First-principles data

Formula & Space group & System & Functional & Remark & Result \\
\hline
Ru & P63/mmc, #194 & ordered alloy with titanium at a site fraction x = 1/16 on the ruthenium sublattice, electrically neutral P-6m2 cell of Ru15Ti, tensile test along [0001], fully relaxed apart from the imposed strain & r2SCAN & run without spin, though a magnetic state lies lower at the highest stress & relative change in volume ΔV/V0 under 15% tensile strain 8.6 % \\
SiC & P63mc & 6H polytype, in shear on (0001) along [1-100], other stresses relaxed & r2SCAN & - & change in volume when sheared to 21% strain -0.5 %; change in volume when sheared to 24.5% strain -0.7 %; change in volume when sheared to 26.2% strain -0.9 %; change in volume when sheared to 26.7% strain -1.0 % \\